Simulation summary

When the band of the O-H stretch of hydrogen-bonded OH bonded to two Zn (the lower in wavenumber of 2 such; one mode per cell) at the reacting site after the step O-MoO2Cl* + H2O → O-MoO2(OH)* + HCl (earlier: MoO2Cl2 binds at O-H and loses Cl as HCl) on a-InGaZnO4 terminated by OH at an areal density of 6.9 nm⁻² (1.2 nm² per periodic cell) is calculated with rev-vdW-DF2 (remark: such values missed their lab check in r2SCAN+rVV10; one small patch, and a learned potential made the glass; the product may have lower forms), the harmonic frequency is 3341 cm^-1.
We ran DFT-PBEsol on the band of the bend of CH bonded to two C and Pt (mixed with the C-C stretch of CH bonded to two C and Pt; the 4th highest in wavenumber of 6 such; one mode per cell) at the reacting site after the step Pt(MeCp)Me3 → C9H15Pt* + H* (Pt(MeCp)Me3 dissociates at a C-H bond of the ring's methyl) on Ir(111) covered by a quarter monolayer of fcc-hollow O in a (2×2) structure (1.0 nm² per periodic cell) (remark: such values missed their lab check in r2SCAN+rVV10; the product may have lower forms) and found that its harmonic frequency is 1006 cm^-1.
We ran rev-vdW-DF2 on the band of the symmetric C-H stretch of CH3 bonded to Si (mixed with the symmetric C-H stretch of CH3 bonded to Ga; one mode per cell) at the reacting site after the step Ga(CH3)3(g) → Ga(CH3)2* + CH3* (at two bonded surface atoms (bare Si and bare Si)) on otherwise H-terminated Si(110) (1.3 nm² per periodic cell) (remark: the product may have lower forms) and found that its harmonic frequency is 2926 cm^-1.
We ran DFT-HSE06 on N on S's site next to a vacancy of S in 2H-WS2 (P63/mmc) (2H polytype, at the measured lattice, charge +1, C3v symmetry, local vibrational mode: the 2nd highest of 2) and found that its harmonic vibrational frequency is 491 cm^-1.
When substitutional La on the Hf site adjacent to substitutional B on the Si site (LaHf–BSi) in hafnon (hafnium(IV) silicate) (charge 0, Cs symmetry, local vibrational mode: the highest of 3) is calculated with PBEsol at r²SCAN's lattice (remark: its lab check passed, but had no case like this), the harmonic vibrational frequency is 1213 cm^-1.
When the band of the Si-N stretch of NH2 bonded to Si (mixed with the motion of the slab's own bonds; one mode per cell) at the reacting site after the step N-HfCl3* + N2H4 → N-HfCl2(NHNH2)* + HCl (earlier: HfCl4 binds at N-H and loses Cl as HCl) on β-Si3N4(0001) (NH2: 6.0 nm⁻², NH: 6.0 nm⁻²) (1.5 nm² per periodic cell) is calculated with rev-vdW-DF2 (remark: such values missed their lab check in r2SCAN+rVV10; the product may have lower forms), the harmonic frequency is 869 cm^-1.
We ran rev-vdW-DF2 on the band of the O-H stretch of hydrogen-bonded OH bonded to Hf and Si (one mode per cell) at the reacting site before the step O-HfCl3* + HCOOH → O-HfCl2(O2CH)* + HCl (earlier: HfCl4 binds at O-H and loses Cl as HCl) on (101) surface of α-cristobalite SiO2 with 4.9 Q³ silanols/nm² (1.6 nm² per periodic cell) (remark: such values missed their lab check in r2SCAN+rVV10) and found that its harmonic frequency is 3392 cm^-1.
When a vacancy of Sb next to interstitial H in zinc-blende GaSb (F-43m) (charge 0, Cs symmetry, local vibrational mode: the 2nd highest of 3, a bend or wag of H across its bond to Ga) is calculated with HSE06 at r²SCAN's lattice, the harmonic wavenumber for a supercell of 64 lattice sites with single-k-point sampling is 471 cm^-1.